Compound & Symmetry & Theory & Remark & Formation energy [eV/atom] \\
\hline
orthorhombic ordered HgBr$_{0.25}$Cl$_{1.25}$I$_{0.5}$ & Fmm2 & HSE06+D3(BJ) & doubtful: it relaxed to a cell whose proportions differ from the given one's by over 8% & -0.72 \\
tetragonal AgBrFr$_2$I$_5$Lu & I4mm & r2SCAN+SOC & - & -1.59 \\